Calculated properties

[B3LYP-D4/C-PCM with 12 explicit outer waters] [FeBr(H2O)5]2+ in water, octahedral, sextet: average iron–bromine bond length = 2.463 angstrom, mean Fe–O(aqua) distance = 2.070 angstrom, number of hydrogen bonds donated to outer-sphere water molecules = 10, number of hydrogen bonds accepted from outer-sphere water molecules = 1